a mean-field microkinetic model on rev-vdW-DF2 (worse than guessing on published processes) gives thermal ALD of Ni on Ni(111) using Ni(CH2CHCH2)2 and H2O2 (doses: 10 Pa for 2 s then 100 Pa for 10 s, with 5 s purges) (remark: this model missed its lab check; may miss an oxide, with no Hubbard U; the model has no sink for the precursor's carbon, so any that stays limits growth; unlimited, CVD-like growth from an endless supply of gas, with solid C favoured) a net number of Ni atoms deposited per unit area per cycle at 300 °C of 4.3 atoms/nm² and a net number of Ni atoms deposited per unit area per cycle at 400 °C of 11 atoms/nm².